Calculated properties

compound  space group  case  theory  remark  surface energy per unit area [J/m^2]
(110)-oriented tetragonal Ca2AuGa surface  #123  10.1 Å thin film  mBEEF  doubtful: it includes the strain energy of another functional's geometry  0.64
(11-20)-oriented rhombohedral La4Zn3Ga surface  #166  13.1 Å thin film  r2SCAN+SOC  doubtful: it includes the strain energy of another functional's geometry  0.84
(110)-oriented tetragonal Ti2ZnAl surface  #123  7.9 Å thin film  PET-OMat-S (machine-learned potential)  -  1.58
(101)-oriented tetragonal PdAuAl4 surface  #123  10.3 Å thin film  HSE06  doubtful: it includes the strain energy of another functional's geometry  1.21
(10-11)-oriented rhombohedral Y4Rh2Au surface  #166  8.2 Å thin film  HSE06  doubtful: it includes the strain energy of another functional's geometry  1.02
MnFeAs  F-43m  (110) surface, 3.8 Å film  PBEsol  doubtful  1.89
VMo4Si3  I4/mcm  (101) surface, 10.7 Å film  HSE06  doubtful: it includes the strain energy of another functional's geometry  2.65
orthorhombic bismuth(III) phosphate (BiPO4)  #63  (100) slab, 7.0 Å thin film  PBEsol  -  0.43